Computed values

Task: estimate the PBE result for CuP2 (P21/c) (+1% biaxial strain in the (010) plane) (remark: doubtful).
Answer: out-of-plane strain normal to (010) -0.794 %

Q: What does r²SCAN give for LaNb₂O₈Y (P2, No. 3) (+0.75% biaxial strain in the (100) plane)?
A: The electron effective mass m* is 1.94 m_e.

Q: What does PBEsol give for BiK₂O₆Ta (Fm3̄m, No. 225)?
A: The VRH Poisson's ratio is 0.227, the polycrystalline longitudinal elastic wave velocity vl is 6.437 km/s, the vt (polycrystal) is 3.824 km/s and the Debye temperature from elastic constants is 529.3 K.

Q: What does PET-MAD-S 1.6 (machine-learned potential) give for Zn5Ga (P-6m2) (-4.5% uniaxial strain along [1-100])?
A: The volume is 15 A^3/atom.

Task: estimate the MACE-MPA-0 (machine-learned potential) result for Hf₈O₁₃ (R3̄, No. 148) (remark: without LO-TO splitting).
Answer: highest optical phonon frequency at Γ 598 cm⁻¹

Task: estimate the PBEsol result for Hf2Ta3Nb2C7 (I4mm) (+2% biaxial strain in the (001) plane).
Answer: out-of-plane strain normal to (001) -0.688 %

Task: estimate the PW91 result for a sheet of HfBiCl (+3% biaxial strain in its plane) (remark: doubtful).
Answer: E_strained − E_unstrained 15.19 meV/atom

Task: estimate the PET-OMat-S (machine-learned potential) result for Co₂Te₄Zn (Fd3̄m, No. 227).
Answer: bulk modulus B 62 GPa

Task: estimate the PBEsol result for CoNbSn half-Heusler (+0.75% biaxial strain in the (001) plane) (remark: doubtful).
Answer: static relative permittivity 36

Q: What does HSE06 give for Br₂ClCuNa₂ (P3m1, No. 156) (on the lattice of Ag2CuClBr2)?
A: The calculated lowest direct band-gap energy E_dir is 3.355 eV.

Q: What does Stillinger-Weber (force field) give for Hg₄SSe₃ (Cm, No. 8)?
A: The volume is 27 A^3/atom.

Task: estimate the PET-OMat-S (machine-learned potential) result for HfO₈VZr₂ (P4̄m2, No. 115).
Answer: volume 11 A^3/atom